[r2SCAN with half a core hole] amorphous indium-zinc oxide (1:2 In:Zn), O atom (of a hydroxyl; neighbours In at 2.09 Å (which has 5 O), In at 2.17 Å (6 O); H at 0.980 Å; 0.98 Å from the defect) at interstitial H (charge +1; as a hydroxyl; nearest metals Zn at 2.3 Å, In at 2.6 Å, In at 2.8 Å, In at 2.9 Å and Zn at 3.2 Å), convolved with a 1 eV broadening function, energies calibrated on the observed peak of ZnO (remark: not checked against measurements; a learned potential made the glass): O K-edge σ_abs at peak 1 of 2 = 0.85 Mb, absolute height of the 2nd of 2 peaks in the oxygen K-edge absorption spectrum = 1.39 Mb
[r2SCAN+rVV10] bare rhodium (111) substrate, band of the in-plane vibration of H bonded to three Rh (the lower in wavenumber of 2 such; one mode per cell) at the reacting site before the step Et* + H* → C2H6 (earlier: C2H6 dissociates at a bond to H), cell area 1.0 nm² (remark: not checked against measurements): IR intensity per cell from the dynamic dipole normal to the surface = 0.0 km/mol